r²SCAN+rVV10 predicts that the reaction PH2C(CH3)3(g) → PH2* + C(CH3)3* (dissociative adsorption) at two neighbouring rebonded atoms at a step's foot (bare Si and bare Si) on otherwise H-covered Si(001)-2×1 with rebonded SB steps (4.73 nm² cell) has a length of the new P-Si bond in the product of 2.29 Å and a length of the new C-Si bond in the product of 1.93 Å.